When the CuNbSn (010) surface (Pnma) (5.8 Å film) is calculated with r2SCAN, the surface energy γ is 1.63 J m⁻².
When the (010) surface of WMo (Amm2) (8.9 Å film) is calculated with EAM (force field), the surface energy γ is 2.38 J m⁻².
When the Ir₂NpSi₂ (100) surface (P4/nmm) (4.1 Å film) is calculated with r2SCAN (remark: not the ground state; doubtful: it includes the strain energy of another functional's geometry), the surface energy γ is 1.78 J m⁻².
We ran WC on the GaGe₂Na₅ (100) surface (P2₁/m) (11.1 Å film) (remark: doubtful: it includes the strain energy of another functional's geometry) and found that its surface energy γ is 0.41 J m⁻².
When the (110) surface of PtGe₂ (platinum digermanide) (Pnnm) (12.7 Å film) is calculated with HSE06 (remark: doubtful: it includes the strain energy of another functional's geometry), the surface energy γ is 0.94 J m⁻².
When the (010) surface of Ca2MgPd2 (Immm) (11.7 Å film) is calculated with HSE06 (remark: doubtful: it includes the strain energy of another functional's geometry), the surface energy γ is 0.93 J m⁻².
We ran PET-OMat-S (machine-learned potential) on the ordered ZrIn₀.₅Al₀.₅ (100) surface (I4/mmm) (4.3 Å film) and found that its surface energy γ is 1.22 J m⁻².
When the (110) surface of ZrNiCuAl (F-43m) (4.3 Å film) is calculated with EAM (force field), the surface energy γ is 1.66 J m⁻².
We ran HSE06 on the NTiZr₂ (100) surface (Immm) (8.2 Å film) (remark: doubtful: it includes the strain energy of another functional's geometry) and found that its surface energy γ is 2.44 J m⁻².
We ran r2SCAN on the (0001) surface of Cr3C2 (R-3c) (9.1 Å film) and found that its surface energy γ is 2.87 J m⁻².
We ran PBEsol on the (100) surface of YPd5Al2 (I4/mmm) (4.1 Å film) and found that its surface energy γ is 1.67 J m⁻².
When the AlBiNi₂Ti₂ (110) surface (I4̄2d) (10.3 Å film) is calculated with HSE06 (remark: doubtful: it includes the strain energy of another functional's geometry), the surface energy γ is 1.83 J m⁻².
When the (110) surface of Fe4Co5 (I4/mmm) (11.9 Å film) is calculated with PET-OMat-S (machine-learned potential), the surface energy γ is 2.19 J m⁻².
When the (101̄0) surface of PtB (platinum monoboride) (P3̄m1) (10.6 Å film) is calculated with r2SCAN, the surface energy γ is 1.64 J m⁻².
We ran PBEsol+D3 on the ordered BaSe₀.₅Te₀.₅ (112̄0) surface (R3̄m) (14.3 Å film) (remark: doubtful: it includes the strain energy of another functional's geometry) and found that its surface energy γ is 0.74 J m⁻².
We ran HSE06 on the Hf₂MoRu (110) surface (P4/mmm) (11.4 Å film) (remark: doubtful: it includes the strain energy of another functional's geometry) and found that its surface energy γ is 2.54 J m⁻².